Calculated properties

[HSE06-D3(BJ)//r2SCAN+rVV10] Si(100)-(2×1), with one F on each dimer atom, etch step Br2(g) → Br (on a further Si) + Br (on a further Si), with the surface's Si-Si parted (the first reaction of Br2 near the Si-Si back bond of (*Si)SiF3; once the site has reacted with 2 F2), 1.18 nm² cell (remark: r2SCAN+rVV10 missed its lab check on barriers; another bond may react more easily): energy barrier from the adsorbed reactants to the transition state = 0.56 eV, TS energy relative to isolated reactants = 0.29 eV, Ea,rev = 3.05 eV, ΔE‡_overall (maximum of Ej − Ei with state j after state i) = 0.56 eV
[ωB97M-V//r2SCAN+rVV10] β-phase Si3N4(0001) with surface group densities of 6.0 nm⁻² (NH2) and 6.0 nm⁻² (NH), reaction N-H* + Sb(OEt)3 → N-Sb(OEt)2* + EtOH (first ligand exchange), 1.50 nm² cell (remark: r2SCAN+rVV10 missed its lab check on barriers): activation barrier from the adsorbed state = 0.98 eV, ETS relative to separated reactants = -0.09 eV, reverse barrier from the adsorbed products = 0.86 eV, max(Ej − Ei) over all states i and later states j of the reaction path, including the desorbed state = 0.98 eV
[RPBE//r2SCAN+rVV10] amorphous SiO2 with 4.1 OH per nm², reaction O-H* + Zr(NMe2)4 → O-Zr(NMe2)3* + HNMe2 (first ligand exchange), 1.45 nm² cell (remark: r2SCAN+rVV10 missed its lab check on barriers; a higher saddle may lie on the way; a lower path may exist; one patch of a glass that a learned potential made; other bonds change too; the saddle covers only a later part of the step): E_act, referenced to the start of the path = 0.40 eV, TS energy relative to isolated reactants = -0.24 eV, overall barrier Eb (biggest climb from any state to a downstream state, up to and including desorption) = 0.92 eV
[RPBE//r2SCAN+rVV10] clean Ge(001)-(2×1), reaction SnCl2(g) → SnCl2* (addition to dangling bonds; the Sn atom bridges the two sites) at neighbouring atoms of two dimers in one row (bare Ge and bare Ge), 2.56 nm² cell (remark: r2SCAN+rVV10 missed its lab check on barriers; a barrierless path may exist; a lower path may exist; the saddle may be that of another motion): activation barrier from the adsorbed state = 0.35 eV, ETS relative to separated reactants = -0.69 eV
[rev-vdW-DF2//r2SCAN+rVV10] GaN(0001) with Cl at three quarters of a monolayer relative to the top Ga layer, etch step *GaCl + HF(g) → *GaCl-F + H (on 1 N) (HF splitting its H-F bond), at a site where one Ga atom starts bonded to N at 1.94, N at 1.95, N at 1.97, Cl at 2.17 Å, 1.05 nm² cell (remark: not checked against measurements; a barrierless path may exist; a higher saddle may lie on the way; the polar slab has an unscreened field; the saddle covers only a later part of the step): intrinsic activation energy (relative to the adsorbed reactant) = 1.50 eV, transition state energy with respect to the separated reactants = 1.22 eV, maximum energy climb along the reaction path, from any state to a later one = 1.50 eV
[RPBE//r2SCAN+rVV10] bare Pt(111) surface, reaction SiCl4 → SiCl3* + Cl* (dissociative adsorption), 1.07 nm² cell (remark: r2SCAN+rVV10 missed its lab check on barriers; its electronic state is in doubt): activation barrier from the adsorbed state = -0.01 eV, ETS relative to separated reactants = 1.20 eV, Ea,rev = 0.88 eV, overall barrier height, largest energy difference between any state and a later, higher one = 1.21 eV